DFT results

| compound | space group | theory | film extinction coefficient at 365 nm | film refractive index at 365 nm |
|---|---|---|---|---|
| Sc2V3O8 | Cmc21 | r2SCAN with the gap of HSE06, with independent particles | 0.05 | 2.00 |
| Nd5Co2O12 | C2/m | r2SCAN, with independent particles | 0.86 | 2.09 |